Calculated properties

Task: estimate the r²SCAN result for an extra Cl atom in amorphous Ru50Ta50 (in one cell, at the most stable site, with nearby atoms Ru 2.37, Ru 2.48, Ta 2.48, Ru 2.51, Ta 2.62, Ta 2.70 Å away) (remark: a learned potential made the glass).
Answer: lowest of the three Cl vibrational frequencies with host atoms fixed 195 cm⁻¹, partial-Hessian vibrational frequency (only the Cl atom displaced, middle of three modes) 227 cm⁻¹ and ω_max of the three Cl vibrational modes in the frozen-host approximation 269 cm⁻¹

Q: What does rev-vdW-DF2 give for subsurface Cl_i beneath Al/Ir-terminated IrAl(110) (2.0 Cl atoms/nm², lowest-energy site 2.15–4.3 Å below the surface) (remark: a whole plane shifted sideways, so it may depend on the slab's size)?
A: The lowest of the three vibrational frequencies of Cl (host atoms fixed) is 321 cm⁻¹, the intermediate frequency among the three frozen-host vibrational modes of the chlorine atom is 323 cm⁻¹ and the Cl vib. freq. (fixed host, max. of 3 modes) is 465 cm⁻¹.

Q: What does r²SCAN give for an additional Cl atom in a-Ti42Si8N50 (in one cell, at the highest saddle of the easiest endless path, with nearby atoms Ti 2.24, Ti 2.37, Si 2.44, Ti 2.47, N 2.57 Å away) (remark: a learned potential made the glass; no mode is imaginary here, as the unstable one also moves the host)?
A: The lowest of the three Cl vibrational frequencies with host atoms fixed is 79 cm⁻¹, the partial-Hessian vibrational frequency (only the Cl atom displaced, middle of three modes) is 297 cm⁻¹ and the ω_max of the three Cl vibrational modes in the frozen-host approximation is 416 cm⁻¹.

Q: What does rev-vdW-DF2 give for Cl adsorbed on Ir(100) (1.7 × 10¹⁴ Cl atoms/cm², lowest-energy position) (remark: the real surface reconstructs, unlike this one)?
A: The lowest of the three vibrational frequencies of Cl (host atoms fixed) is 95 cm⁻¹, the intermediate frequency among the three frozen-host vibrational modes of the chlorine atom is 190 cm⁻¹ and the Cl vib. freq. (fixed host, max. of 3 modes) is 269 cm⁻¹.

Task: estimate the rev-vdW-DF2 result for Cl(ads) on the Al-terminated (100) face of RuAl (1.4 × 10¹⁴ Cl atoms/cm², lowest-energy position).
Answer: lowest of the three vibrational frequencies of Cl (host atoms fixed) 25 cm⁻¹, intermediate frequency among the three frozen-host vibrational modes of the chlorine atom 65 cm⁻¹ and Cl vib. freq. (fixed host, max. of 3 modes) 276 cm⁻¹

Q: What does r²SCAN give for an additional Cl atom in a-Ti35Si22N43 (in one cell, at the most stable site, with nearby atoms Ti 2.47, Ti 2.51, N 2.54, Ti 2.57, Ti 2.65, N 2.78, Ti 3.04 Å away) (remark: a most stable site has a host atom moved to another place, and a lower one may have been missed; a learned potential made the glass)?
A: The lowest of the three Cl vibrational frequencies with host atoms fixed is 213 cm⁻¹, the partial-Hessian vibrational frequency (only the Cl atom displaced, middle of three modes) is 239 cm⁻¹ and the ω_max of the three Cl vibrational modes in the frozen-host approximation is 318 cm⁻¹.

Task: estimate the rev-vdW-DF2 result for subsurface interstitial Cl under the Ru(0001) surface (1.7 Cl atoms/nm², most stable site 2.15 to 4.3 Å deep) (remark: metastable, as a structure with a displaced host atom lies over 1 eV lower).
Answer: lowest of the three vibrational frequencies of Cl (host atoms fixed) 413 cm⁻¹, intermediate frequency among the three frozen-host vibrational modes of the chlorine atom 415 cm⁻¹ and Cl vib. freq. (fixed host, max. of 3 modes) 533 cm⁻¹